DFT results

Crystal; System; Method; Remark; Shortest adsorbate-to-substrate H–Mo bond distance [angstrom]; H–H bond distance in the adsorbate [angstrom]
H2 adsorbed on Mo(110) already carrying 8.0 H adatoms per square nanometre; slab cell with a surface area of 1.12 nm²; rev-vdW-DF2; it may split as it lands; 1.90; 0.87